According to r2SCAN meta-GGA, TaRuSi (space group Pnma) has a bandwidth of hyperbolic dispersion of 0.00 eV, a C* of 2, a lightness L* of 78, a CIELAB a* of -1, a CIELAB yellow-blue coordinate b* of 2 and a lowest plasma energy E_p over electric-field directions of 2.58 eV.

According to r2SCAN+rVV10, HgNiBr4 (space group R-3m) has a volume per atom of 26.1 Å3/atom.

According to r2SCAN+D4, AgBiSe2 (space group Fdd2) has a polar well depth of 5.2 meV/atom.

At the DD-r2SCANH with spin-orbit coupling level, K2NaSbSe4 (space group I-42m) shows a lowest direct band-to-band transition energy minus band gap in DD-r2SCANH of 0.00 eV.

At the r2SCAN meta-GGA level, Li2PbSnF6 (space group R3m) shows a volume per atom of 12.8 Å3/atom.

According to derived from perturbation theory for the dielectric response (r2SCAN), PdSnS (space group P213, #198) has a greatest of the three principal refractive indices of 5.25 and a ⟨Z*⟩(Pd) of -2.10 e.

At the DFT (PBEsol) level, Li2Au2Sn (space group R-3m) shows a heat of formation of -0.47 eV per atom.

According to HSE06 hybrid DFT, K3(N3)2Cl (space group P4/mmm, #123) has a calculated energy band gap of 5.19 eV.

According to r2SCAN meta-GGA, thortveitite-type In2Si2O7 has a total magnetic moment per atom of 0.00 μ_B/atom.

At the r2SCAN meta-GGA level, RbLiGeF6 (space group F-43m, #216) shows a volume per atom of 14.0 Å3/atom.

According to r2SCAN meta-GGA, RbIrSeS (space group P3m1, #156) has a heat of formation of -0.77 eV per atom.

At the r2SCAN meta-GGA level, Nd2TiO2Se3 (space group Cmcm, #63) shows a volume per atom of 21.3 Å3/atom.